DFT results

wurtzite AlN with Zn on 25% of the cation sites and Ge on 25% of the cation sites, stress-free, one quasi-random Al24Zn12Ge12N48 cell, single domain | HSE (remark: not checked against measurements) | stiffness tensor element c11 353 GPa | stiffness tensor element c12 128 GPa | stiffness tensor element c13 99 GPa | stiffness tensor element c33 375 GPa | stiffness tensor element c44 100 GPa
clean TiN(100) surface, GaCl3 adsorbed, 1.16 nm² surface unit cell | r2SCAN+rVV10 (remark: the adsorbed molecule has a nearly broken bond) | minimum Cl(molecule)–Ti(surface) distance 2.44 Å | percentage elongation of the most stretched Ga-Cl bond of the adsorbate 27 % | net charge of the adsorbed molecule by Bader charge analysis -1.44 e
a free-standing (111) film of 5 cation layers cut from cubic (Fm-3m) HfO2, bare, held to its symmetry | one-shot HSE06 on r2SCAN+rVV10 orbitals and geometries (remark: not checked against measurements; keeps its phase only while its symmetry is held) | surface energy per unit area (mean of both faces) 0.98 J/m^2 | energy measured from that of the bulk P21/c monoclinic structure 507.4 meV per cation
quartz (silica) (P3₂21), As-on-Si substitution adjacent to a Mg-on-Si substitution (As(Si)–Mg(Si)), q = -1 | r²SCAN (remark: such values missed their lab check) | O 1s initial-state CLS (binding-energy scale, perfect-crystal reference) of one atom at a distance of 4.4 Å from the defect centre -1.15 eV | O 1s initial-state CLS (binding-energy scale, perfect-crystal reference) of one atom at a distance of 4.5 Å from the defect centre -1.11 eV | Si 2p initial-state CLS (binding-energy scale, perfect-crystal reference) of one atom at a distance of 4.6 Å from the defect centre -0.12 eV | O 1s initial-state CLS (binding-energy scale, perfect-crystal reference) of one atom at a distance of 5.0 Å from the defect centre -0.76 eV
underdense amorphous InGaZnO₄ of density 5.24 g/cm³, O atom (bonded to 1 In, 1 Ga and 1 Zn; 2.56 Å from the defect) at an O vacancy holding one H (charge -1; as H on metal; the missing O was bonded to 1 In, 1 Ga and 1 Zn; nearest metals In at 1.5 Å, Ga at 1.7 Å, Zn at 1.9 Å, Zn at 3.4 Å and Zn at 3.4 Å) | r²SCAN (remark: not checked against measurements; a learned potential made the glass; metals trap two of the electrons, and in HSE06 such forms are almost never as stable as charge +1; without the cell's charged background, about 0.2 eV higher per unit of positive charge; with the core hole its sign may differ) | ΔEB(O 1s, initial state) with respect to the pristine-film O average -0.17 eV | ΔEB(O 1s, initial state) with respect to the same site in the defect-free cell 0.11 eV
gas-phase dissociation GaMe(NH2) → GaMe + NH2 | CCSD(T)//ωB97X-D3(BJ) (remark: not checked against measurements) | dissociation energy at 0 K 2.10 eV
gas-phase reaction YBr3 + H2O → YBr2(OH) + HBr | PBE0-D3(BJ) (remark: not checked against measurements) | enthalpy change of the reaction at 298 K 42.4 kJ mol⁻¹ | reaction entropy change at 298 K, 1 bar 11 J/(mol K)
Ru–CH₃C(CH)C(CH₂)CH₃ bond cleavage in Ru(CH₃C(CH)C(CH₂)CH₃)(CO)₃*, yielding Ru(CO)₃* and CH₃C(CH)C(CH₂)CH₃*, on Ru(10-15) | optB88-vdW//rev-vdW-DF2 (remark: this method puts whole depositions too far uphill) | energy change of the surface reaction, each species adsorbed on its own 0.01 eV
amorphous In-Ga-Zn oxide (In:Ga:Zn = 2:2:1), O atom (of a hydroxyl; neighbours In at 2.08 Å (which has 5 O), In at 2.13 Å (6 O); H at 0.991 Å; 0.99 Å from the defect) at interstitial H (charge -1; as a hydroxyl; nearest metals Ga at 2.4 Å, In at 2.6 Å, In at 2.6 Å, In at 2.6 Å and In at 2.9 Å) | HSE06 ΔSCF on r2SCAN geometries (remark: a learned potential made the glass; it may ionize in a larger cell; metals trap two of the electrons, and in HSE06 such forms are almost never as stable as charge +1; without the cell's charged background, about 0.2 eV higher per unit of positive charge) | O 1s XPS binding energy shift vs. the mean over O atoms in the defect-free film 0.46 eV
AlH₃Cl* → AlH₃* + Cl* on the Al-terminated RuAl(100) surface | rev-vdW-DF2 (remark: this method puts whole depositions too far uphill) | energy change of the surface reaction, each species adsorbed on its own 0.41 eV
Cl loss step SiCl₂N(C(CH₃)(NCH₃))(CH₃)* → SiClN(C(CH₃)(NCH₃))(CH₃)* + Cl* on the Si-terminated RhSi(011) slab (MnP prototype, cell axes b < a < c) | r2SCAN+rVV10//rev-vdW-DF2 (remark: the same calculation in rev-vdW-DF2 missed its lab check) | Ea from the adsorbed reactant 0.13 eV
first transition state in the aqueous cleavage of the Si-Si bond of Si(SiH3)(OH)2-SiH3 (a cluster model of silicon) by water (helped by H3PO4), 3 further explicit waters, etchant at 1 mol/L, direct path with no adduct; at this point: Si-O forms, Si-Si breaks and H transfer | ωB97M-V/SMD//B3LYP-D4 | WBI(Si–Si_leaving) 0.24 | central Si atomic charge (IAO) 1.43 e | intrinsic atomic orbital (IAO) charge of the departing silicon -0.23 e | Wiberg index for the partially formed Si-O bond 0.65
CH₂CH* → C₂H₂* + H* on the Al-terminated Al₃Ti(110) surface | harmonic transition-state theory on r2SCAN+rVV10//rev-vdW-DF2 (remark: the same calculation in rev-vdW-DF2 missed its lab check on barriers) | log₁₀ of the forward rate constant kf (s⁻¹) at 200 °C 6.8 | log₁₀ of the forward rate constant kf (s⁻¹) at 300 °C 7.9 | log₁₀ of the forward rate constant kf (s⁻¹) at 400 °C 8.6 | 300 °C reverse rate constant per site at unit coverages, log10(k/s⁻¹) 6.8
gas-phase reaction Sn(tBu)Cl3 → SnHCl3 + Me2C=CH2 | ωB97M-V//PBE0-D3(BJ) (remark: not checked against measurements) | enthalpy change of the reaction at 298 K 117.4 kJ mol⁻¹ | ΔGr at 298 K and 1 bar 65 kJ mol⁻¹ | ΔGr at 500 K and 1 bar 27 kJ mol⁻¹ | ΔGr at 700 K and 1 bar -11 kJ mol⁻¹
amorphous 3:1:2 indium-gallium-zinc oxide, O atom (bonded to 1 In and 2 Ga; 2.82 Å from the defect) at an O vacancy holding two H (charge 0; as two H on metals; the missing O was bonded to 2 In, 1 Ga and 1 Zn; nearest metals In at 2.1 Å, In at 2.1 Å, Ga at 2.3 Å, Zn at 2.8 Å and Ga at 3.3 Å) | r²SCAN (remark: not checked against measurements; a learned potential made the glass; includes a lasting rearrangement of the glass; with the core hole its sign may differ) | ΔEB(O 1s, initial state) with respect to the pristine-film O average 0.23 eV | ΔEB(O 1s, initial state) with respect to the same site in the defect-free cell 0.18 eV
Cl-covered Si(111), reaction SiH4(g) + Cl* → H* + SiH3Cl(g) (exchange with a surface group; the two bonds swap partners) at a surface Si atom, 1.15 nm² cell | r2SCAN+rVV10 | R(H-Si) in the transition-state geometry, new bond 1.75 Å | R(Si-Cl) in the transition-state geometry, new bond 2.35 Å | d(H–Si) at the TS (bond cleaved) 1.78 Å | d(Si–Cl) at the TS (bond cleaved) 2.25 Å | lower bound on the imaginary frequency of the transition state 415 cm-1
amorphous InZnO_x (In/Zn = 1/3), O atom (bonded to 1 In and 3 Zn; 2.82 Å from the defect) at an O vacancy holding two H (charge +2; as one H on metal and a hydroxyl; the missing O was bonded to 1 In and 3 Zn; nearest metals Zn at 2.0 Å, Zn at 2.3 Å, Zn at 2.4 Å, In at 2.4 Å and Zn at 3.2 Å) | r²SCAN (remark: such values missed their lab check; a learned potential made the glass) | ¹⁷O C_Q 1.61 MHz | EFG asymmetry parameter η 0.48
reaction MoO2I2(g) + 3 BH3(g) → Mo(s) + BHI2(g) + 2 BH2OH(g) + H2(g) | rev-vdW-DF2 (remark: this method missed its lab check, putting depositions too far uphill) | reaction energy from total electronic energies -3.57 eV | ΔrG at 200 °C, pi = 1 bar for every gas -3.29 eV | ΔrG at 300 °C, pi = 1 bar for every gas -3.28 eV | ΔrG at 400 °C, pi = 1 bar for every gas -3.26 eV
Si₃N₄ (amorphous, 4.3 NH₂ + 4.3 NH per nm²), surface N atom (bonded to 2 H and Si, and to Zr of the adsorbate; 0.1 Å above the adsorbate-free surface's top heavy atom) beside intact adsorbed ZrCl4, 0.86 nm⁻² coverage | r2SCAN ΔSCF on r2SCAN+rVV10 geometries (remark: its lab check passed, but had no case like this; one small patch, and a learned potential made the glass; the surface is metastable, as it has a lower form) | N 1s BE (vs. E_vac of the adsorbate-free surface, one-point calibration to experiment) 403.32 eV | ΔEB(N 1s) relative to the substrate line 2.30 eV | initial-state term of ΔEB(N 1s) relative to the substrate line 1.68 eV | relaxation contribution to the N 1s chemical shift with respect to the substrate peak 0.62 eV
amorphous 5:1:6 indium-gallium-zinc oxide, In atom (bonded to 6 O; 3.75 Å from the defect) at an O vacancy holding two H (charge 0; as two H on metals; the missing O was bonded to 2 In and 1 Ga; nearest metals Ga at 1.8 Å, In at 2.1 Å, Zn at 3.0 Å, In at 3.2 Å and Zn at 3.4 Å) | HSE06 on r2SCAN geometries (remark: such values missed their lab check, which had only other elements; a learned potential made the glass; includes a lasting rearrangement of the glass) | C_Q(¹¹⁵In) 264 MHz
titanium at a Σ5 coincidence-site-lattice symmetric tilt boundary in fcc Rh, (210) plane and [001] tilt axis, substitutional at Rh site, 6.19 solute atoms/nm² | PBEsol + Landauer transport (remark: the same calculation in r2SCAN missed its lab check on pure metals' clean boundaries; may not be converged) | solute-induced increase in specific grain boundary resistance 0.486 fΩ m² | specific resistance 0.803 fΩ m² | mean electron reflectance 65.3 % | Landauer G/A 0.8128 ×10¹⁵ S/m²
the gas-phase dissociative ionization e⁻ + c-C2H4O → C2H3O⁺ (SMILES [CH]1CO1) + H + 2 e⁻, parent molecule: ethylene oxide | ωB97M-V//ωB97X-D3(BJ) | reaction threshold energy from thermochemistry at 0 K 11.90 eV
bare copper(111), tetrakis(dimethylamido)zirconium adsorbed on a full inhibitor layer of butanethiol (bound by BuSH → C4H9S* + ½ H2; 6.1 per nm²), less one molecule per cell,, 1.48 nm² surface unit cell | rev-vdW-DF2//r2SCAN+rVV10 (remark: not checked against measurements) | energy of molecular adsorption, with negative values meaning bound -0.54 eV
bare tungsten(110), reaction BuPO3H2 → O2P(OH)Bu* + H* (by O-H scission; BuPO3H2 = butylphosphonic acid), 1.13 nm² surface unit cell | r2SCAN+rVV10 (remark: this method missed its lab check on barriers) | activation energy from the adsorbed state 0.06 eV | transition-state energy relative to the separated reactants -1.95 eV